Computed values

Task: estimate the r²SCAN result for CsAgBr3 in Pm-3m.
Answer: volume 32 Å³/atom

Q: What does PBE give for triclinic Fe₂Hf₅O₁₂ in P1̄, No. 2?
A: The net moment is 0.0 μB/atom.